| Crystal | Symmetry | Case | Theory | Remark | Result |
|---|---|---|---|---|---|
| intermetallic Ti2AgZn | #123 | - | vdW-DF | doubtful: it includes the strain energy of another functional's geometry | formation energy 0.0 eV/atom |
| HfVAlC (hafnium vanadium aluminum carbide) | #187 | P3m1 ordering, 0% unlike pairs | GGA-PBE | - | volume 15 Å³/atom |
| Al5P3AsSb | #160 | - | PET-OMAD-S (machine-learned potential) | - | lowest optical phonon at the zone centre (negative if imaginary) 46.38 cm⁻¹ |
| AlHf2VO8 | I-4 | - | GGA-PBEsol | - | hole mass (harmonic mean over directions) 2.813 m_e |
| Ta2NbN3 | P-6 | - | MACE-MPA-0 (machine-learned potential) | - | elastic constant C44 96.04 GPa |
| ScBAs2 | #156 | - | LDA | - | lowest optical phonon at the zone centre (negative if imaginary) -97.24 cm⁻¹ |
| BaCaHf2O6 (barium calcium hafnium oxide) | #99 | P4mm ordering, 33% unlike pairs | LDA | - | density 7.670 g/cm³; mean distance to the nearest neighbour 2.135 Å; lattice constant a 4.064 Å; lattice constant c 8.262 Å |
| O3-type sodium cobalt oxide | - | - | GW (G0W0@PBE) | - | calculated smallest direct gap 1.960 eV |